three-step thermal ALD cycle Ru(cymene)(chd) → O<sub>2</sub> → H<sub>2</sub> depositing Ru on Ru(10-11), doses: 10 Pa for 2 s then 100 Pa for 10 s then 100 Pa for 10 s, with 5 s purges, chd: 1,3-cyclohexadiene, cymene: p-cymene / a mean-field microkinetic model on r2SCAN+rVV10//rev-vdW-DF2 (worse than guessing on published processes) (remark: this model missed its lab check; the model has no sink for the precursor's carbon, so any that stays limits growth; saturation is unsure, as dense layers rebuild the surface; self-limited growth) / net per-cycle Ru growth at 100 °C: 0.66 atoms/nm² / net per-cycle Ru growth at 300 °C: 1.2 atoms/nm² / net per-cycle Ru growth at 400 °C: 1.3 atoms/nm²